Computed values

r2SCAN meta-GGA predicts that fcc Cu(100) under a thin melt-quenched TiN layer (layer of 45 atoms per nm², mean of 2 samples, 102 Å² surface cell) (remark: a learned potential made the layer) has a mean Cu-N bond length between added atoms and the substrate of 2.12 Å and a mean Cu-Ti bond length between added atoms and the substrate of 2.87 Å.